Crystal  Space group  Theory  net magnetization [μB per atom]
Ti₂Co₂Ag  Immm, No. 71  DFT (PBEsol)  0.11